With r2SCAN meta-GGA, we obtain for ZnTiPt₂ (space group Fm3̄m, No. 225) a DOS near EF (about ±0.2 eV) of 0.612 states/eV per atom and a ⟨vF⟩ of 5.020 10⁵ m/s.
With PBE+D3(BJ), we obtain for PtSeTe (space group P3m1, No. 156) (+2% uniaxial strain along [1-100]) a DOS near EF (about ±0.2 eV) of 0.335 states/eV per atom, a ⟨vF⟩ of 5.413 10⁵ m/s, a strain energy per atom of 3.135 meV per atom and an axial stress under uniaxial loading (tensile positive) of 2.386 GPa.
With r2SCAN meta-GGA, we obtain for TaWMo2N4 (space group Pmm2) a DOS near EF (about ±0.2 eV) of 0.451 states/eV per atom.
With MS2, we obtain for B2 ScCu (space group Pm3̄m, No. 221) a DOS near EF (about ±0.2 eV) of 0.662 states/eV per atom.
Measurements on Ag (Fm-3m) find a shear modulus of 30 GPa (bulk), a Young's modulus of 75 GPa (annealed), a C11 of 122 GPa (fcc) and a C12 of 93.4 GPa (fcc, 298 K). Calculations on Ag (space group Fm3̄m, No. 225) with r2SCAN meta-GGA yield a DOS near EF (about ±0.2 eV) of 0.258 states/eV per atom, a ⟨vF⟩ of 14.71 10⁵ m/s, a polycrystalline shear modulus in the Voigt-Reuss-Hill approximation of 29.98 GPa, a Young's modulus E in the Hill approximation of 82.08 GPa, a stiffness matrix element C11 of 125.6 GPa and a stiffness matrix element C12 of 93.87 GPa.
Calculations on Co₅Ag₂Cu (space group P3m1, No. 156) with DFT-LDA yield a DOS near EF (about ±0.2 eV) of 0.906 states/eV per atom, a spin polarisation in the vicinity of the Fermi level of -59.77 % and a maximum local spin moment of 1.622 μB.
With SCAN, we obtain for HfTi₂MoN₄ (space group P3m1, No. 156) (at 3 GPa) a DOS near EF (about ±0.2 eV) of 0.537 states/eV per atom.
Calculations on rutile RhO₂ (on the lattice of RuO2) with DFT (PBE) yield a DOS near EF (about ±0.2 eV) of 0.609 states/eV per atom.
With DFT (PBEsol), we obtain for a 2D slab of FeCrO₄ a DOS near EF (about ±0.2 eV) of 1.075 states/eV per atom, a spin polarisation in the vicinity of the Fermi level of -21.56 % and a maximum local spin moment of 1.944 μB.
Calculations on Mn₂Ir₃Cu₃ (space group P4̄m2, No. 115) (at 15 GPa) with DFT (PBE) yield a DOS near EF (about ±0.2 eV) of 0.677 states/eV per atom, a spin polarisation in the vicinity of the Fermi level of 35.64 % and a maximum local spin moment of 2.940 μB.
Calculations on Ni2Co5Pt3 (space group P3m1) with r2SCAN meta-GGA yield a DOS near EF (about ±0.2 eV) of 0.735 states/eV per atom, a spin polarisation in the vicinity of the Fermi level of -53.05 % and a maximum local spin moment of 2.071 μB.
With revPBE, we obtain for B1 LuTe a DOS near EF (about ±0.2 eV) of 0.600 states/eV per atom and a ⟨vF⟩ of 7.608 10⁵ m/s.